Simulation summary

Formula	Symmetry	System	Method	Magnetic moment per atom [μB/atom]
NdCuGa3	I4mm, #107	-	PBEsol	0.7
MnNiCd6	I4/mmm	at 12 GPa	OFR2	0.0
Mn3Co4Si	P4/mmm	-	PBEsol	1.6
KErS2	P63/mmc, #194	-	HSE06	0.8